Computed values

Cl substituting for O (next to 2 Si) in hafnium(IV) silicate (space group No. 65) (25% Cl) was studied in GGA-PBE, where its mean distance from the doped site to its 2 nearest neighbours equals 2.657 Å and its change in volume per atom equals 28.67 %.

A neutral As-on-Ga antisite defect (site 2 of 2) in ordered Ga0.5Al0.5As (space group No. 160) (32-atom cell) was studied in r²SCAN, where its mean outward shift of the defect site's first shell of neighbours equals 0.127 Å and its largest shift of a host atom equals 0.177 Å.

Within SevenNet-l3i5 (machine-learned potential), a (010)-oriented surface of molybdenum diphosphide (space group No. 36) (11.1 Å film) is found to have a surface energy of 0.76 J/m².

A sheet of ordered Hf0.75Zr0.25Se2 (space group No. 10) (1 layer) was studied in PBE+D3(BJ), where its energy of formation equals -1.23 eV per atom.

Pb2SnSe2S (space group No. 42) was studied in MACE-MPA-0 (machine-learned potential), where its volume equals 28.4 Å³ per atom.

Within vdW-DF-C09, a (11-20)-oriented surface of Li4AgCuSb2 (space group No. 160) (6.9 Å film) is found to have an electron affinity of 3.48 eV.

Within GGA-PBE, a neutral Ga vacancy in zinc-blende GaP (space group F-43m) (32-atom cell) (remark: doubtful: the moment doesn't fit the electron count, so bands are partly filled on this k-mesh) is found to have a net spin moment of the cell of 1.887 μB and a largest spin moment on one atom of 0.157 μB.

The (001) surface of rock-salt InAs (space group Fm-3m) (14.4 Å film) was studied in LDA (remark: doubtful: it includes the strain energy of another functional's geometry), where its surface energy equals 0.53 J/m². As measured, InAs (F-43m) has a surface energy of 0.43 J/m² (single crystal, (110) face, indentation).

Within optB86b-vdW, a (010)-oriented surface of ordered Si0.25Ge0.75 (space group No. 44) (19.6 Å film, hydrogen-capped) is found to have a calculated smallest direct gap of 0.181 eV.

ordered SnGe0.5Si1.5N4 (space group No. 6) was studied in HSE06@PBE, where its calculated band gap equals 3.33 eV.

A sheet of diantimony triselenide (space group No. 62) (1 layer) was studied in PBE+D3(BJ) (remark: doubtful), where its mean electron mass equals 0.14 electron masses.

Within SevenNet-0 (machine-learned potential), YGaO3 (space group No. 161) is found to have a bulk modulus of 130 GPa.